Relaxed structures from a DFT study of HCO adsorbed on Ru(0001) precovered with 1.3 chd per nm²

They can include metastable forms and reference structures, such as a clean host or a free molecule. Learned potentials proposed many of the starting structures, and made any amorphous part.

A slab (C13H17ORu100), relaxed in rev-vdW-DF2 with the first 50 atoms held:
131
Lattice="13.5531 0 0 -6.7765 11.7373 0 0 0 22.5" pbc="T T F"
Ru 0 1.565 6
Ru 2.711 1.565 6
Ru 5.421 1.565 6
Ru 8.132 1.565 6
Ru 10.842 1.565 6
Ru -1.355 3.912 6
Ru 1.355 3.912 6
Ru 4.066 3.912 6
Ru 6.777 3.912 6
Ru 9.487 3.912 6
Ru -2.711 6.26 6
Ru 0 6.26 6
Ru 2.711 6.26 6
Ru 5.421 6.26 6
Ru 8.132 6.26 6
Ru -4.066 8.607 6
Ru -1.355 8.607 6
Ru 1.355 8.607 6
Ru 4.066 8.607 6
Ru 6.776 8.607 6
Ru -5.421 10.955 6
Ru -2.711 10.955 6
Ru 0 10.955 6
Ru 2.711 10.955 6
Ru 5.421 10.955 6
Ru 1.355 0.782 8.138
Ru 4.066 0.782 8.138
Ru 6.777 0.782 8.138
Ru 9.487 0.782 8.138
Ru 12.198 0.782 8.138
Ru 0 3.13 8.138
Ru 2.711 3.13 8.138
Ru 5.421 3.13 8.138
Ru 8.132 3.13 8.138
Ru 10.843 3.13 8.138
Ru -1.355 5.477 8.138
Ru 1.355 5.477 8.138
Ru 4.066 5.477 8.138
Ru 6.777 5.477 8.138
Ru 9.487 5.477 8.138
Ru -2.711 7.825 8.138
Ru 0 7.825 8.138
Ru 2.711 7.825 8.138
Ru 5.421 7.825 8.138
Ru 8.132 7.825 8.138
Ru -4.066 10.172 8.138
Ru -1.355 10.172 8.138
Ru 1.355 10.172 8.138
Ru 4.066 10.172 8.138
Ru 6.777 10.172 8.138
Ru 1.351 3.914 10.244
Ru 0.004 1.569 10.264
Ru 2.705 1.575 10.287
Ru 5.415 1.574 10.272
Ru 8.138 1.562 10.275
Ru 10.838 1.558 10.277
Ru -1.36 3.915 10.273
Ru 4.067 3.904 10.26
Ru 6.777 3.915 10.267
Ru 9.494 3.917 10.274
Ru -2.703 6.267 10.28
Ru -0.012 6.266 10.283
Ru 2.729 6.255 10.276
Ru 5.412 6.261 10.273
Ru 8.134 6.267 10.271
Ru -4.064 8.607 10.256
Ru -1.348 8.611 10.263
Ru 1.358 8.604 10.261
Ru 4.064 8.613 10.261
Ru 6.775 8.613 10.274
Ru -5.429 10.961 10.272
Ru -2.707 10.959 10.274
Ru 0.003 10.952 10.281
Ru 2.705 10.956 10.283
Ru 5.419 10.954 10.277
Ru 1.338 0.756 12.33
Ru 4.027 0.763 12.315
Ru 6.791 0.824 12.334
Ru 9.52 0.804 12.335
Ru 12.201 0.785 12.335
Ru -0.026 3.124 12.319
Ru 5.453 3.149 12.34
Ru 8.153 3.143 12.344
Ru 10.857 3.091 12.337
Ru 1.333 5.483 12.326
Ru 6.821 5.515 12.329
Ru 0.041 7.836 12.335
Ru 2.756 7.827 12.312
Ru 5.443 7.851 12.331
Ru 8.111 7.864 12.329
Ru -4.098 10.168 12.321
Ru 4.091 10.171 12.333
Ru 6.78 10.174 12.343
Ru -1.333 5.463 12.388
Ru 4.114 5.494 12.433
Ru 9.488 5.481 12.429
Ru -2.731 7.864 12.382
Ru 1.387 10.16 12.424
Ru 2.675 3.109 12.455
Ru -1.384 10.232 12.459
H 8.132 4.702 13.473
C -2.703 6.269 13.786
H 6.838 1.15 14.195
H 1.067 5.654 14.194
C 4.438 4.174 14.347
C 0.239 9.216 14.37
C 3.376 3.181 14.509
H 5.482 3.82 14.499
H 0.39 8.12 14.506
C -1.119 9.702 14.543
C -1.351 11.115 14.55
C 2.012 3.606 14.559
C 4.166 5.568 14.609
C 1.364 10.092 14.599
C 6.554 0.314 14.94
H 3.652 2.188 14.875
H 1.288 2.864 14.906
C 1.69 5.038 14.944
H 5.027 6.175 14.908
H -1.882 9 14.89
H 2.297 9.596 14.891
H -2.348 11.425 14.881
O -2.589 6.374 14.982
H 8.688 0.314 15.331
H 2.662 6.942 15.326
C 2.899 5.866 15.383
C 1.062 11.351 15.385
H 6.187 0.976 15.747
H 0.931 5.013 15.748
H 3.098 5.645 16.452
H 0.947 11.066 16.451

A slab (C13H17ORu100), relaxed in rev-vdW-DF2 with the first 50 atoms held:
131
Lattice="13.5531 0 0 -6.7765 11.7373 0 0 0 22.5" pbc="T T F"
Ru 0 1.565 6
Ru 2.711 1.565 6
Ru 5.421 1.565 6
Ru 8.132 1.565 6
Ru 10.842 1.565 6
Ru -1.355 3.912 6
Ru 1.355 3.912 6
Ru 4.066 3.912 6
Ru 6.777 3.912 6
Ru 9.487 3.912 6
Ru -2.711 6.26 6
Ru 0 6.26 6
Ru 2.711 6.26 6
Ru 5.421 6.26 6
Ru 8.132 6.26 6
Ru -4.066 8.607 6
Ru -1.355 8.607 6
Ru 1.355 8.607 6
Ru 4.066 8.607 6
Ru 6.776 8.607 6
Ru -5.421 10.955 6
Ru -2.711 10.955 6
Ru 0 10.955 6
Ru 2.711 10.955 6
Ru 5.421 10.955 6
Ru 1.355 0.782 8.138
Ru 4.066 0.782 8.138
Ru 6.777 0.782 8.138
Ru 9.487 0.782 8.138
Ru 12.198 0.782 8.138
Ru 0 3.13 8.138
Ru 2.711 3.13 8.138
Ru 5.421 3.13 8.138
Ru 8.132 3.13 8.138
Ru 10.843 3.13 8.138
Ru -1.355 5.477 8.138
Ru 1.355 5.477 8.138
Ru 4.066 5.477 8.138
Ru 6.777 5.477 8.138
Ru 9.487 5.477 8.138
Ru -2.711 7.825 8.138
Ru 0 7.825 8.138
Ru 2.711 7.825 8.138
Ru 5.421 7.825 8.138
Ru 8.132 7.825 8.138
Ru -4.066 10.172 8.138
Ru -1.355 10.172 8.138
Ru 1.355 10.172 8.138
Ru 4.066 10.172 8.138
Ru 6.777 10.172 8.138
Ru -1.346 3.904 10.244
Ru -2.719 10.955 10.245
Ru 0.004 1.561 10.279
Ru 2.702 1.573 10.273
Ru 5.436 1.559 10.287
Ru 8.126 1.556 10.272
Ru 10.84 1.563 10.275
Ru 1.346 3.912 10.252
Ru 4.061 3.916 10.269
Ru 6.775 3.913 10.262
Ru 9.492 3.921 10.282
Ru -2.712 6.252 10.265
Ru -0.005 6.255 10.272
Ru 2.71 6.254 10.27
Ru 5.422 6.269 10.262
Ru 8.136 6.258 10.277
Ru -4.07 8.62 10.274
Ru -1.362 8.618 10.282
Ru 1.358 8.615 10.286
Ru 4.069 8.607 10.28
Ru 6.773 8.609 10.279
Ru 0.004 10.948 10.264
Ru -5.422 10.958 10.281
Ru 2.712 10.957 10.276
Ru 5.42 10.954 10.276
Ru 1.328 0.785 12.336
Ru 4.044 0.783 12.322
Ru 9.539 0.814 12.326
Ru 12.207 0.778 12.34
Ru -0.023 3.119 12.331
Ru 5.45 3.132 12.316
Ru 8.142 3.145 12.33
Ru 10.843 3.114 12.326
Ru 9.452 5.442 12.344
Ru 6.804 5.483 12.324
Ru 0 7.826 12.301
Ru 2.736 7.835 12.344
Ru 5.446 7.835 12.337
Ru 8.102 7.836 12.326
Ru -4.094 10.173 12.323
Ru 4.082 10.185 12.338
Ru 6.78 10.181 12.342
Ru 6.825 0.786 12.436
Ru 2.7 3.168 12.38
Ru 4.108 5.448 12.357
Ru -1.403 5.483 12.424
Ru 1.335 5.512 12.417
Ru -2.728 7.815 12.35
Ru -1.387 10.156 12.441
Ru 1.416 10.172 12.36
H 3.786 0.891 14.199
C -2.025 6.077 14.212
H 2.798 7.674 14.345
C 0.347 11.113 14.338
C 2.939 3.898 14.445
O -2.514 7.244 14.404
C 1.619 4.499 14.509
C 4.071 4.867 14.451
C -0.72 10.128 14.499
C -2.081 10.565 14.543
H 1.393 10.745 14.477
C 6.867 0.768 14.617
C 1.432 5.919 14.581
H 5.027 4.372 14.7
H 0.772 3.848 14.765
H -0.457 9.122 14.84
C 4.389 0.259 14.948
H 7.737 1.36 14.921
H 0.436 6.232 14.904
H -2.809 9.818 14.876
H 3.056 2.948 14.988
H -1.933 5.454 15.133
C 2.556 6.817 15.06
H 4.71 6.748 15.345
C 5.61 1.058 15.408
H 5.386 2.137 15.393
C 3.847 6.064 15.375
H 3.628 0.231 15.75
H 2.212 7.381 15.947
H 3.771 5.682 16.415
H 5.811 0.795 16.467

A slab (C13H17ORu100), relaxed in rev-vdW-DF2 with the first 50 atoms held:
131
Lattice="13.5531 0 0 -6.7765 11.7373 0 0 0 22.5" pbc="T T F"
Ru 0 1.565 6
Ru 2.711 1.565 6
Ru 5.421 1.565 6
Ru 8.132 1.565 6
Ru 10.842 1.565 6
Ru -1.355 3.912 6
Ru 1.355 3.912 6
Ru 4.066 3.912 6
Ru 6.777 3.912 6
Ru 9.487 3.912 6
Ru -2.711 6.26 6
Ru 0 6.26 6
Ru 2.711 6.26 6
Ru 5.421 6.26 6
Ru 8.132 6.26 6
Ru -4.066 8.607 6
Ru -1.355 8.607 6
Ru 1.355 8.607 6
Ru 4.066 8.607 6
Ru 6.776 8.607 6
Ru -5.421 10.955 6
Ru -2.711 10.955 6
Ru 0 10.955 6
Ru 2.711 10.955 6
Ru 5.421 10.955 6
Ru 1.355 0.782 8.138
Ru 4.066 0.782 8.138
Ru 6.777 0.782 8.138
Ru 9.487 0.782 8.138
Ru 12.198 0.782 8.138
Ru 0 3.13 8.138
Ru 2.711 3.13 8.138
Ru 5.421 3.13 8.138
Ru 8.132 3.13 8.138
Ru 10.843 3.13 8.138
Ru -1.355 5.477 8.138
Ru 1.355 5.477 8.138
Ru 4.066 5.477 8.138
Ru 6.777 5.477 8.138
Ru 9.487 5.477 8.138
Ru -2.711 7.825 8.138
Ru 0 7.825 8.138
Ru 2.711 7.825 8.138
Ru 5.421 7.825 8.138
Ru 8.132 7.825 8.138
Ru -4.066 10.172 8.138
Ru -1.355 10.172 8.138
Ru 1.355 10.172 8.138
Ru 4.066 10.172 8.138
Ru 6.777 10.172 8.138
Ru -1.341 3.908 10.238
Ru -2.718 10.959 10.245
Ru 0.005 1.566 10.28
Ru 2.7 1.568 10.279
Ru 5.438 1.563 10.28
Ru 8.125 1.558 10.272
Ru 10.842 1.567 10.275
Ru 1.358 3.921 10.263
Ru 4.067 3.91 10.262
Ru 6.769 3.914 10.257
Ru 9.494 3.923 10.28
Ru -2.714 6.255 10.266
Ru -0.002 6.254 10.268
Ru 2.713 6.252 10.283
Ru 5.412 6.26 10.281
Ru 8.133 6.259 10.279
Ru -4.07 8.621 10.275
Ru -1.362 8.616 10.289
Ru 1.353 8.62 10.28
Ru 4.074 8.608 10.276
Ru 6.77 8.604 10.283
Ru 0.003 10.949 10.262
Ru -5.421 10.961 10.279
Ru 2.713 10.959 10.27
Ru 5.422 10.956 10.274
Ru 1.327 0.799 12.336
Ru 4.039 0.792 12.324
Ru 9.54 0.815 12.322
Ru 12.21 0.782 12.339
Ru -0.018 3.125 12.326
Ru 2.717 3.122 12.345
Ru 5.467 3.132 12.316
Ru 10.845 3.114 12.325
Ru 8.142 3.15 12.327
Ru 9.455 5.442 12.345
Ru 6.798 5.473 12.332
Ru 0 7.822 12.299
Ru 5.455 7.842 12.339
Ru 8.104 7.837 12.328
Ru 2.734 7.864 12.336
Ru -4.093 10.173 12.322
Ru 1.404 10.192 12.349
Ru 4.087 10.199 12.331
Ru 6.779 10.178 12.341
Ru 6.821 0.794 12.437
Ru -1.4 5.472 12.425
Ru 4.098 5.46 12.423
Ru -2.726 7.816 12.357
Ru -1.382 10.156 12.441
Ru 1.327 5.538 12.467
H 3.753 0.876 14.205
C -2.076 6.035 14.203
H 2.837 8.182 14.199
C 0.356 11.166 14.346
C 2.938 4.514 14.363
O -2.535 7.216 14.401
H 3.071 3.413 14.489
C 1.59 5.023 14.542
C 1.384 6.441 14.547
C -0.697 10.164 14.497
C -2.065 10.576 14.549
H 1.405 10.82 14.494
C 6.85 0.818 14.615
C 4.079 5.367 14.596
H -0.419 9.164 14.844
H 7.706 1.43 14.919
H 0.808 4.336 14.879
H 5.003 4.852 14.886
H 0.397 6.772 14.883
C 2.531 7.354 14.942
H -2.778 9.816 14.884
C 4.38 0.264 14.951
H -2.032 5.396 15.116
H 5.335 2.173 15.348
H 4.663 7.311 15.341
C 5.583 1.098 15.395
C 3.8 6.627 15.389
H 2.174 8.021 15.749
H 3.626 0.224 15.76
H 5.787 0.87 16.461
H 3.676 6.34 16.453

A slab (C12H16Ru100), relaxed in rev-vdW-DF2 with the first 50 atoms held:
128
Lattice="13.5531 0 0 -6.7765 11.7373 0 0 0 22.5" pbc="T T F"
Ru 0 1.565 6
Ru 2.711 1.565 6
Ru 5.421 1.565 6
Ru 8.132 1.565 6
Ru 10.842 1.565 6
Ru -1.355 3.912 6
Ru 1.355 3.912 6
Ru 4.066 3.912 6
Ru 6.777 3.912 6
Ru 9.487 3.912 6
Ru -2.711 6.26 6
Ru 0 6.26 6
Ru 2.711 6.26 6
Ru 5.421 6.26 6
Ru 8.132 6.26 6
Ru -4.066 8.607 6
Ru -1.355 8.607 6
Ru 1.355 8.607 6
Ru 4.066 8.607 6
Ru 6.776 8.607 6
Ru -5.421 10.955 6
Ru -2.711 10.955 6
Ru 0 10.955 6
Ru 2.711 10.955 6
Ru 5.421 10.955 6
Ru 1.355 0.782 8.138
Ru 4.066 0.782 8.138
Ru 6.777 0.782 8.138
Ru 9.487 0.782 8.138
Ru 12.198 0.782 8.138
Ru 0 3.13 8.138
Ru 2.711 3.13 8.138
Ru 5.421 3.13 8.138
Ru 8.132 3.13 8.138
Ru 10.843 3.13 8.138
Ru -1.355 5.477 8.138
Ru 1.355 5.477 8.138
Ru 4.066 5.477 8.138
Ru 6.777 5.477 8.138
Ru 9.487 5.477 8.138
Ru -2.711 7.825 8.138
Ru 0 7.825 8.138
Ru 2.711 7.825 8.138
Ru 5.421 7.825 8.138
Ru 8.132 7.825 8.138
Ru -4.066 10.172 8.138
Ru -1.355 10.172 8.138
Ru 1.355 10.172 8.138
Ru 4.066 10.172 8.138
Ru 6.777 10.172 8.138
Ru -2.717 10.955 10.248
Ru 0.002 1.57 10.28
Ru 2.7 1.568 10.279
Ru 5.438 1.561 10.278
Ru 8.127 1.563 10.274
Ru 10.844 1.569 10.272
Ru -1.35 3.919 10.26
Ru 1.364 3.92 10.263
Ru 4.066 3.909 10.26
Ru 6.774 3.916 10.259
Ru 9.488 3.915 10.276
Ru -2.718 6.261 10.276
Ru 0.002 6.264 10.281
Ru 2.713 6.253 10.283
Ru 5.413 6.261 10.282
Ru 8.13 6.259 10.278
Ru -4.067 8.613 10.267
Ru -1.359 8.618 10.287
Ru 1.349 8.617 10.275
Ru 4.073 8.609 10.278
Ru 6.77 8.605 10.28
Ru 0.002 10.947 10.262
Ru -5.422 10.957 10.278
Ru 2.712 10.959 10.271
Ru 5.422 10.957 10.275
Ru 1.33 0.792 12.334
Ru 4.04 0.791 12.325
Ru 9.543 0.815 12.322
Ru 12.207 0.783 12.34
Ru -0.019 3.119 12.326
Ru 2.717 3.12 12.345
Ru 5.469 3.134 12.313
Ru 10.852 3.135 12.336
Ru 8.149 3.155 12.331
Ru -1.396 5.474 12.329
Ru 6.8 5.475 12.335
Ru 9.484 5.477 12.344
Ru -2.727 7.797 12.33
Ru -0.043 7.804 12.318
Ru 5.451 7.846 12.34
Ru 8.131 7.823 12.337
Ru 2.728 7.864 12.336
Ru -4.092 10.159 12.325
Ru 4.086 10.2 12.331
Ru 6.778 10.176 12.342
Ru 6.825 0.8 12.436
Ru 4.098 5.463 12.423
Ru 1.402 10.193 12.35
Ru 1.326 5.537 12.462
Ru -1.393 10.149 12.459
H 3.79 0.945 14.204
H 2.746 8.174 14.206
C 0.373 11.195 14.345
C 2.948 4.505 14.366
H 3.106 3.409 14.498
C 1.589 4.986 14.539
C -0.69 10.205 14.51
H 1.418 10.838 14.495
C 6.882 0.852 14.61
C 4.071 5.386 14.597
C 1.348 6.396 14.555
C -2.052 10.634 14.563
H 7.746 1.457 14.906
H 0.822 4.278 14.866
H 5.005 4.892 14.89
H 0.35 6.701 14.889
C 2.473 7.336 14.949
H -0.415 9.21 14.871
H -2.777 9.892 14.91
C 4.408 0.328 14.954
H 5.388 2.228 15.34
H 4.608 7.346 15.335
C 5.621 1.15 15.392
C 3.763 6.64 15.387
H 3.654 0.303 15.763
H 2.106 7.992 15.762
H 5.824 0.924 16.459
H 3.652 6.35 16.453
